DFT results

When the reaction 1/2 [RuF5]2(g) + 5/3 SiH3CH3(g) → Ru(s) + 5/3 SiF3CH3(g) + 5/2 H2(g) is calculated with ωB97M(2) with measured sublimation enthalpies (remark: the same calculation in ωB97M-V missed its lab check), the heat of reaction at 298 K (ΔH) is -11.58 eV.

We ran ωB97M-V with measured sublimation enthalpies on the reaction MoH2Cp2(g) + 4 H2(g) → Mo(s) + 5 C2H4(g) (remark: this method missed its lab check) and found that its heat of reaction at 298 K (ΔH) is -0.51 eV.

We ran ωB97M-V with measured sublimation enthalpies on the reaction Rh(Me-amd)(CO)2(g) + 13/2 H2O2(g) → Rh(s) + 4 CO2(g) + 2 HCN(g) + 3 H2(g) + 7 H2O(g) (Me-amd: N,N'-dimethylacetamidinate) (remark: this method missed its lab check) and found that its heat of reaction at 298 K (ΔH) is -19.52 eV.